Computed values

SrSi2 in P6/mmm by DFT (r2SCAN) → crystal density 3.50 g/cc, decomposition energy (negative if stable) 65 meV per atom, E_coh 4.07 eV/atom, total density of states (TDOS) at EF 0.58 per eV per atom; vs measured: SrSi2 (phase not stated): density = 3.35 g/cm³ (cubic)
Ti4MoTe4 in I4/m by r2SCAN+rVV10 → crystal density 6.59 g/cc, decomposition energy (negative if stable) -6 meV per atom, E_coh 4.71 eV/atom, total density of states (TDOS) at EF 0.27 per eV per atom
TiTa3B8 in P6/mmm by DFT (r2SCAN) → crystal density 10.46 g/cc, E_coh 7.28 eV/atom, total density of states (TDOS) at EF 0.26 per eV per atom
BaZn(CO3)F2 in P63/m by DFT (r2SCAN) → crystal density 4.99 g/cc, decomposition energy (negative if stable) -21 meV per atom, E_coh 5.25 eV/atom
Th3OsTe2 in Cmcm, no spin by hybrid DFT (HSE06) → crystal density 10.29 g/cc
ordered In0.875Al0.125Sb in F-43m by r2SCAN+rVV10 → crystal density 5.52 g/cc, decomposition energy (negative if stable) 5 meV per atom, E_coh 2.99 eV/atom
Ag2SO3 in P21/c by r2SCAN+rVV10 → crystal density 5.75 g/cc, decomposition energy (negative if stable) 103 meV per atom, E_coh 3.81 eV/atom; vs measured: density = 5.4 g/cm³
K2PbIn2O6 in C2/m by DFT (r2SCAN) → crystal density 5.74 g/cc, decomposition energy (negative if stable) -11 meV per atom, E_coh 4.00 eV/atom
RhTe2 in Pa-3 by r2SCAN+rVV10 → crystal density 8.78 g/cc, decomposition energy (negative if stable) 25 meV per atom, E_coh 4.06 eV/atom, total density of states (TDOS) at EF 0.65 per eV per atom; vs measured: density = 8.84 g/cm³ (pyrite, polycrystal)
Sr2GdMoO6 in P21/c by r2SCAN+U → crystal density 6.14 g/cc, decomposition energy (negative if stable) 10 meV per atom
Sc2GeAs in Cmcm by r2SCAN+rVV10 → crystal density 5.00 g/cc, decomposition energy (negative if stable) 13 meV per atom, E_coh 5.14 eV/atom, total density of states (TDOS) at EF 0.31 per eV per atom
Ag2HgSiSe2S2 in Pmn21 by DFT (r2SCAN) → crystal density 5.76 g/cc, decomposition energy (negative if stable) 39 meV per atom, E_coh 3.09 eV/atom
Ca4MnSe5 in I-4 by r2SCAN+rVV10 → crystal density 3.11 g/cc, decomposition energy (negative if stable) 302 meV per atom, E_coh 4.34 eV/atom
TlFe2Se2 in Cmcm by DFT (r2SCAN) → crystal density 7.22 g/cc, decomposition energy (negative if stable) 28 meV per atom, E_coh 3.66 eV/atom
CsZn4As3 in P4/mmm by r2SCAN+rVV10 → crystal density 5.65 g/cc, decomposition energy (negative if stable) -41 meV per atom, E_coh 2.48 eV/atom
TbCrO4 in I41/amd by r2SCAN+U → crystal density 5.73 g/cc, decomposition energy (negative if stable) -13 meV per atom
ordered GeTe0.875Se0.125 in R3m by r2SCAN+rVV10 → crystal density 6.02 g/cc, decomposition energy (negative if stable) 37 meV per atom, E_coh 3.35 eV/atom
AcOBr in P4/nmm by rev-vdW-DF2 → crystal density 7.76 g/cc, decomposition energy (negative if stable) -197 meV per atom; vs measured: density = 7.89 g/cm³ (PbFCl type, X-ray density from lattice constants, X-ray diffraction)
Mg2Zr4O in C2/m by DFT (r2SCAN) → crystal density 5.14 g/cc, decomposition energy (negative if stable) 111 meV per atom, E_coh 4.90 eV/atom, total density of states (TDOS) at EF 0.79 per eV per atom
SrNi3Ga2 in Cmmm by DFT (r2SCAN) → crystal density 7.12 g/cc, decomposition energy (negative if stable) 91 meV per atom, E_coh 3.87 eV/atom, total density of states (TDOS) at EF 0.64 per eV per atom
FeSb3 skutterudite by DFT (r2SCAN) → crystal density 7.18 g/cc, decomposition energy (negative if stable) 49 meV per atom, E_coh 3.03 eV/atom, total density of states (TDOS) at EF 0.16 per eV per atom
Sr7GeN6 in Pbcn by DFT (r2SCAN) → crystal density 4.87 g/cc, decomposition energy (negative if stable) -12 meV per atom, E_coh 3.99 eV/atom
rock-salt CeO by DFT (r2SCAN) → crystal density 8.24 g/cc, decomposition energy (negative if stable) -34 meV per atom, E_coh 6.49 eV/atom, total density of states (TDOS) at EF 0.67 per eV per atom; vs measured: density = 7.9 g/cm³
K2CuNbS4 in Fddd by r2SCAN+rVV10 → crystal density 2.94 g/cc, decomposition energy (negative if stable) -5 meV per atom, E_coh 4.36 eV/atom